Calculated properties

Ca$_3$Ni$_2$Sn$_4$ in C2/m, #12, 119Sn Mössbauer parameters by r²SCAN => mean isomer shift δ with respect to CaSnO$_3$ or SnO$_2$ 1.97 mm/s
Sr2NiPt3Sn4 in P-4m2, 119Sn Mössbauer spectrum by r²SCAN => mean isomer shift δ with respect to CaSnO$_3$ or SnO$_2$ 1.70 mm/s
La$_4$RuSn$_8$ in Pmm2, #25, 119Sn Mössbauer parameters by r²SCAN => mean isomer shift δ with respect to CaSnO$_3$ or SnO$_2$ 2.13 mm/s
SrCePd$_2$Sn$_4$ in Amm2, #38, 119Sn Mössbauer parameters by r²SCAN => mean isomer shift δ with respect to CaSnO$_3$ or SnO$_2$ 1.87 mm/s
Cs2MgSn3Se8 in P212121, 119Sn Mössbauer spectrum by r²SCAN+rVV10 => mean isomer shift δ with respect to CaSnO$_3$ or SnO$_2$ 1.57 mm/s
Ba2Ir4Sn5 in Cmcm, 119Sn Mössbauer spectrum by r²SCAN => mean isomer shift δ with respect to CaSnO$_3$ or SnO$_2$ 1.75 mm/s
Ca$_2$Rh$_4$Sn$_3$ in Cmce, #64, 119Sn Mössbauer parameters by r²SCAN => mean isomer shift δ with respect to CaSnO$_3$ or SnO$_2$ 1.61 mm/s
Ba$_3$In$_2$Sn$_9$ in Immm, #71, 119Sn Mössbauer parameters by r²SCAN => mean isomer shift δ with respect to CaSnO$_3$ or SnO$_2$ 2.58 mm/s
CuMnSn2Se5 in Cmc21, 119Sn Mössbauer spectrum by r²SCAN => mean isomer shift δ with respect to CaSnO$_3$ or SnO$_2$ 3.07 mm/s
KSn$_4$(PO$_4$)$_3$ in R3c, #161, 119Sn Mössbauer parameters by r²SCAN => mean isomer shift δ with respect to CaSnO$_3$ or SnO$_2$ 2.98 mm/s
Ho$_3$Cu$_4$Sn$_4$ in C2/m, #12, 119Sn Mössbauer parameters by r²SCAN => mean isomer shift δ with respect to CaSnO$_3$ or SnO$_2$ 1.67 mm/s
Ca3Sn2Si4O14 in C2/c, 119Sn Mössbauer spectrum by r²SCAN => mean isomer shift δ with respect to CaSnO$_3$ or SnO$_2$ 1.72 mm/s
Y2PtSn2 in C2/m, 119Sn Mössbauer spectrum by r²SCAN => mean isomer shift δ with respect to CaSnO$_3$ or SnO$_2$ 1.74 mm/s
CaMg$_4$Sn$_3$ in P4/mmm, #123, 119Sn Mössbauer parameters by r²SCAN => mean isomer shift δ with respect to CaSnO$_3$ or SnO$_2$ 1.79 mm/s
Sr3InSn3 in C2/m, 119Sn Mössbauer spectrum by r²SCAN => mean isomer shift δ with respect to CaSnO$_3$ or SnO$_2$ 2.07 mm/s
YSn$_2$ in Cmcm, #63, 119Sn Mössbauer parameters by r²SCAN => mean isomer shift δ with respect to CaSnO$_3$ or SnO$_2$ 2.17 mm/s
Nb$_6$Sn$_5$ in Immm, #71, 119Sn Mössbauer parameters by r²SCAN => mean isomer shift δ with respect to CaSnO$_3$ or SnO$_2$ 1.72 mm/s
La$_2$AgAuSn$_2$ in P3m1, #156, 119Sn Mössbauer parameters by r²SCAN => mean isomer shift δ with respect to CaSnO$_3$ or SnO$_2$ 1.83 mm/s
SrNi$_4$Sn$_6$ in I$\bar{4}$2m, #121, 119Sn Mössbauer parameters by r²SCAN => mean isomer shift δ with respect to CaSnO$_3$ or SnO$_2$ 2.03 mm/s
Ba$_2$In$_4$Sn$_3$Ge in P$\bar{4}$m2, #115, 119Sn Mössbauer parameters by r²SCAN => mean isomer shift δ with respect to CaSnO$_3$ or SnO$_2$ 2.11 mm/s
Sn$_4$SbP$_2$ in R$\bar{3}$m, #166, 119Sn Mössbauer parameters by r²SCAN+rVV10 => mean isomer shift δ with respect to CaSnO$_3$ or SnO$_2$ 2.72 mm/s
Y2Ir4AlSn3 in P-4m2, 119Sn Mössbauer spectrum by r²SCAN => mean isomer shift δ with respect to CaSnO$_3$ or SnO$_2$ 1.41 mm/s
PrMn$_6$Sn$_6$ in Immm, #71, 119Sn Mössbauer parameters by r²SCAN => mean isomer shift δ with respect to CaSnO$_3$ or SnO$_2$ 1.95 mm/s
TiMn6Sn6 in P6/mmm, 119Sn Mössbauer spectrum by r²SCAN => mean isomer shift δ with respect to CaSnO$_3$ or SnO$_2$ 1.84 mm/s